* ferroelectric orthorhombic hafnium(IV) oxide, migration of the Ti<sub>Hf</sub>–V<sub>Hf</sub> pair, path: the lowest for long-range travel along one line, charge -4: DFT-r2SCAN (remark: a rival form or path lies close; it may have changed its form; not checked against measurements) migration energy at +2% biaxial strain in the (001) plane 2.733 eV
* hexagonal La2O3 in P-3m1, Fe migration by the vacancy mechanism, path: the lowest for long-range travel within one plane, on La's site, paired with a vacancy of La, charge -3: DFT-r2SCAN (remark: a rival form or path lies close; the supercell may bias an open shell's anisotropy; it may have changed its form; not checked against measurements) migration energy at +2% biaxial strain in the (001) plane 1.491 eV